saddle point for the gas-phase Al(CH3)3 + N2H4 → Al(NH2NH)(CH3)2 + CH4 protonolysis reaction, singlet path by ωB97X-D3(BJ) -> imaginary frequency magnitude 1479 1/cm, Al–H bond length (additional bond between the reactants) 1.79 angstrom, Al-H Mayer bond order (extra bond between the reactants) 0.17, Σq_Hirshfeld (atoms of reactant 1) -0.02 e
a-In–Ga–Zn–O with cation ratio In:Ga:Zn = 4:1:1, O atom (bonded to 4 In; 3.72 Å from the defect) at interstitial H (charge -1; as H on metal; nearest metals In at 1.8 Å, In at 2.5 Å, In at 2.9 Å, Zn at 3.3 Å and Zn at 3.5 Å) by LAK on r2SCAN geometries (remark: such values missed their lab check; a learned potential made the glass; usually not the lowest form at this charge; includes a lasting rearrangement of the glass) -> ¹⁷O quadrupole coupling constant (C_Q) 2.46 MHz
AlN(0001) surface terminated by NH2 on three quarters of the top Al and by NH3 on the remaining quarter, tricarbonyl(trimethylenemethane)ruthenium adsorbed, 1.00 nm² cell, gas at 10 Pa by transition-state theory on rev-vdW-DF2//r2SCAN+rVV10 (remark: not checked against measurements; the polar slab has an unscreened field) -> log10 of the equilibrium fractional coverage by the intact molecule at 250 °C, ignoring reactions -9.6
free-standing monolayer 1T-PtSe2 with one Pt vacancy, in a periodic sheet of 47 atoms by HSE06+rVV10 on r2SCAN+rVV10 geometries -> highest filled level relative to the vacuum (upper face) -5.63 eV, lowest empty level relative to the vacuum (upper face) -4.49 eV
a-InGaZnO4 (cooling rate 3 K/ps), Ga atom (bonded to 4 O at 1.80 to 1.90 Å) (the higher in coupling of 2 such), defect-free, quenched sample 1 by r2SCAN with semicore states (remark: such values missed their lab check; a learned potential made the glass) -> C_Q(⁷¹Ga) 20.9 MHz
HfO2-covered Si(001), O atom (bonded to 3 Hf at 2.06 to 2.15 Å; 3.7 Å from the defect's centre; 2.6 Å into the amorphous HfO2 from the interface) at an O vacancy (charge 0; 4.2 Å into the amorphous HfO2 from the interface) in a stack by r2SCAN ΔSCF on HSE06 geometries (remark: atoms' shifts narrowly missed their lab check; one small model of the interface) -> O 1s core-level shift (CLS) referenced to the same atom in the defect-free cell -0.10 eV
the aqueous cleavage of the Si-O bond of Si(OSiH3)3-OSiH3 (a cluster model of SiO2) by OH⁻, 3 further explicit waters, etchant at 1 mol/L, associative path by r2SCAN-D4/SMD//B3LYP-D4 (remark: this method missed its lab check; the change with temperature is unreliable) -> log10 of the Eyring rate constant per bond (s⁻¹) at 80 °C and 1 M etchant 3.2
isolated neutral Y–Rh atom pair, lowest electronic state found by scalar-relativistic r2SCAN -> E_HOMO at R = 0.7 Å -2.43 eV, E_HOMO at R = 0.8 Å -3.08 eV, E_HOMO at R = 0.9 Å -3.36 eV, E_HOMO at R = 1 Å -3.42 eV, E_HOMO at R = 1.1 Å -3.39 eV, E_HOMO at R = 1.2 Å -3.37 eV
an isolated pair of neutral Cr and Te atoms, lowest electronic state found, spin-unrestricted by scalar-relativistic PBE0 (remark: unlike r2SCAN's) -> number of unpaired electrons (n_α − n_β) at r = 0.3 Å 2
one Sr atom on free-standing pristine monolayer 1T-TiS2, where it lands by r2SCAN+rVV10 (remark: this method missed its lab check) -> distance of the atom from the monolayer mid-plane 3.25 angstrom
O(2×2)/Ru(0001) surface with hcp-site O at 1/4 ML coverage, Mo atom (bonded to 4 N, and to O and Ru of the surface) of intact adsorbed Mo(NMe2)4, coverage 0.99 per nm² by r2SCAN on r2SCAN+rVV10 geometries (remark: partly dissociated, with a bond stretched by over 18%) -> ground-state QTAIM charge of Mo 1.88 e, Bader charge on Mo in the core-hole state, including the charge of the hole 1.44 e, gain in QTAIM electron population of the adsorbate due to the core hole (exaggerates the charge transfer) 1.18
gaseous TeF by PBE0-D3(BJ) (remark: spin-orbit coupling is treated only roughly) -> molecular dipole moment 1.94 D, ε_HOMO -6.52 eV, theoretical HOMO/LUMO gap, ΔE_H-L 2.22 eV, zero-point energy (ZPE) 3.8 kJ mol⁻¹, standard molar entropy S°_m(298 K) 242 J/(mol K), harmonic ν̃ of the most intense IR band 634 1/cm
gaseous YCl2(SH)⁺, doublet, cation of: dichloro(sulfanyl)yttrium by ωB97X-D3(BJ) -> zero point energy (ZPE) 0.296 eV, lowest normal-mode frequency (harmonic) 54 1/cm, largest harmonic wavenumber 2703 1/cm
nickel atom replacing aluminum at the Σ3 [1-10](111) symmetric tilt grain boundary in RhAl of CsCl type, one solute atom per 0.61 nm² by GGA-PBEsol (remark: not checked against measurements) -> E_seg at the most stable segregation site, relative to a substitutional site in bulk RhAl (negative if bound) -0.28 eV
a regular Si-O bond near the interface of HfO2/SiO2 on Si0.75Ge0.25(001) strained to Si, 0.5 Å into the amorphous SiO2 from interface 1, the upper (001) face of Si0.75Ge0.25 against SiO2, total charge 0, reaction: Si-O + NH3 → Si-NH2 + H-O by HISS (remark: one path at one site in one model; may include a change elsewhere in the stack; not checked against measurements) -> forward activation energy 3.14 eV
CH3CH2CH2C adsorbed on Si/Ti-terminated C54-TiSi2(131) (axes a < b < c) by optB88-vdW//rev-vdW-DF2 (remark: the same calculation in rev-vdW-DF2 missed its lab check) -> energy of formation from CH4(g) and H2(g) 2.19 eV
Ru segregant at the Ta-terminated Cu(111)/WC-type TaN(0001) coincidence interface, one solute atom per 0.66 nm², matched at 4:3 surface cells, rotated by 30°, TaN strained by -0.6% and -0.6% by GGA-PBEsol (remark: the same calculation in r2SCAN missed its lab check; an idealized interface, with no sites tried inside the TaN; the conductor would break within itself first) -> Rice-Wang strengthening energy per solute atom (positive = strengthening, negative = embrittling), solute remaining on the TaN surface -0.08 eV
Ti(HBr)(NH)Br2* → Ti(NH)Br2* + HBr* on N/Ti-terminated TiN(100) by rev-vdW-DF2 (remark: freeing the products takes more than this barrier; a reactant or product has no intact minimum) -> d(Ti–Br) at the transition state for the bond being cleaved 3.83 angstrom, magnitude of the imaginary vibrational wavenumber at the saddle point, slab kept rigid 26 1/cm, net atomic Bader charges summed over the adsorbate in the transition state -0.54 e, E_ZPE(TS) − E_ZPE(IS) 0.01 eV
acid hydrolysis of the Ta–O bond in the Ta2O5 cluster model TaO(OH)2-OTaO(OH)2 by aqueous H3O⁺, 1 further explicit water, etchant at 1 mol/L, hydrolysis by ωB97M-V/SMD//B3LYP-D4 (remark: this method missed its lab check; includes the metal's uptake of water; the metal may hold too few waters; with so few waters the separated reactants lie too high, so the etchant seems too reactive; forms with a further bridge, which can be much lower, were left out) -> electronic complexation energy (reactant complex minus separated reactants) -111.6 kJ mol⁻¹, electronic barrier to Ta–O bond scission measured from the separated reactants -63.1 kJ mol⁻¹, ΔE_elec of the product complex vs. separated reactants -63.7 kJ mol⁻¹
amorphous In-Ga mixed oxide with a molar In-to-Ga ratio of 3:1, O atom (bonded to 4 In; 2.79 Å from the defect) at interstitial H (charge -1; as H on metal; nearest metals In at 1.9 Å, In at 2.0 Å, Ga at 2.8 Å, Ga at 3.2 Å and In at 3.4 Å) by LAK on r2SCAN geometries (remark: such values missed their lab check; a learned potential made the glass; usually not the lowest form at this charge) -> ¹⁷O quadrupole coupling constant (C_Q) -1.82 MHz
gas-phase dissociation SnCl(OMe)⁺ → Sn(OMe)⁺ + Cl by ωB97M-V//ωB97X-D3(BJ) (remark: not checked against measurements) -> reaction energy for dissociation at 0 K 1.30 eV
β-Si3N4 (P63/m), Ti on Si's site next to a vacancy of N, charge 0, spin 1/2, on the N site with 3 Si at a mean 1.73 Å, about Cs symmetry, nucleus: N with 3 Si at 1.76 to 1.77 Å and 1 Ti at 2.75 Å, 2.75 Å from the atom with the most spin by r2SCAN on HSE06 geometries (remark: in a test radical the isotropic part was over 25% off the all-electron value) -> ¹⁴N isotropic hyperfine coupling constant 25.9 MHz, axial part b of the ¹⁴N hyperfine interaction (A∥ = a_iso + 2b) 2.49 MHz
hydroxylated (-111) surface of monoclinic ZrO2, with 4.5 bridging OH groups per nm², reaction Zr(NMe2)4 → Zr(NMe2)3* + NMe2* (with further changes of bonds; Zr(NMe2)4 = tetrakis(dimethylamido)zirconium), 1.33 nm² cell by HSE06-D3(BJ)//r2SCAN+rVV10 (remark: not checked against measurements; other bonds change too) -> energy change of reaction from isolated reactants to adsorbed products -4.59 eV
amorphous SiO2 with 4.1 Si-CH3 per nm², C atom (in a molecule with no bond to the surface; bonded to 3 H and Hf) of intact adsorbed Hf(MeCp)2Me(OMe), coverage 0.69 per nm² by r2SCAN ΔSCF on r2SCAN+rVV10 geometries (remark: its lab check passed, but had no case like this; one small patch, and a learned potential made the glass) -> C 1s XPS peak position on a binding-energy scale zeroed at the adsorbate-free surface's vacuum level and calibrated with one measured line 287.47 eV